Computed values

At the r²SCAN+rVV10 level, single Cu atom on free-standing ML 1T-ZrS$_{2}$ with a top-bottom S vacancy pair at the shortest possible separation (where it lands, in a periodic sheet of 46 atoms) shows an E$_{HOMO}$ vs. vacuum level on the side with the atom of -5.21 eV and an E$_{LUMO}$ vs. vacuum level on the side with the atom of -5.09 eV.
According to r²SCAN+rVV10, one Pt atom on free-standing monolayer 1H-WSe2 with two neighbouring Se vacancies in the upper face (where it lands from above, in a periodic sheet of 79 atoms) has an E$_{HOMO}$ vs. vacuum level on the side with the atom of -5.23 eV and an E$_{LUMO}$ vs. vacuum level on the side with the atom of -4.10 eV.
At the r²SCAN+rVV10 level, one Li atom on unsupported monolayer h-BN with a hole formed by removing one N and its three neighbours, its 6 rim atoms replaced with O (where it lands, in a periodic sheet of 68 atoms) shows an E$_{HOMO}$ vs. vacuum level on the side with the atom of -1.95 eV and an E$_{LUMO}$ vs. vacuum level on the side with the atom of -1.53 eV.